{"compound": "Ta2Se3(10-1) (P21/m)/Cu(110) (Fm-3m), fit 4", "method": "r2SCAN+rVV10", "work of separation [J/m²]": 1.18, "shortest distance across [Å]": 2.33, "contact potential [eV]": 0.120}
{"compound": "TiGe2(001) (Fddd)/NiS(10-11) (R3m), fit 3", "method": "r2SCAN+rVV10", "work of separation [J/m²]": 2.06, "shortest distance across [Å]": 2.27, "contact potential [eV]": -1.07}
{"compound": "Ca(100) (Fm-3m)/MgGeP2(110) (I-42d)", "method": "r2SCAN+rVV10", "remark": "this method failed a lab check: work of separation", "work of separation [J/m²]": 1.70}
{"compound": "Si3N4(11-20) (P63/m)/SrNb2O6(101) (P21/c)", "method": "r2SCAN+rVV10", "work of separation [J/m²]": 1.32, "shortest distance across [Å]": 1.65, "interface dipole [eV]": 0.821}
{"compound": "YB2(10-11) (P6/mmm)/ZrO2(100) (Pca21)", "method": "r2SCAN+rVV10", "remark": "this method failed a lab check: work of separation", "work of separation [J/m²]": 1.68}
{"compound": "Fm-3m Pt(111) on Fd-3m HfW2(111)", "method": "r2SCAN+rVV10", "work of separation [J/m²]": 5.98, "shortest distance across [Å]": 2.70, "contact potential [eV]": 0.683}
{"compound": "BiGaO3(001) (Pcca)/LaAlO3(100) (Pm-3m)", "method": "r2SCAN+rVV10", "work of separation [J/m²]": 1.70, "shortest distance across [Å]": 1.94, "interface dipole [eV]": 1.52}
{"compound": "Ni(001) on a rhombohedral trifluoride-structured AlF3(01−12) substrate", "method": "r2SCAN+rVV10", "remark": "this method failed a lab check: a work of adhesion's change between two substrates", "work of separation [J/m²]": 0.550, "work of adhesion (at most twice the metal's surface energy) [J/m²]": 0.552, "contact angle [degrees]": 144}